Calculated properties

W2Nb2S4TeSe3 (Pm) by OFR2 (remark: doubtful: it includes the strain energy of another functional's geometry) → energy of mixing from WNbS2Se2 and WNbS2Te2 in the R3m structure 0.487 meV/atom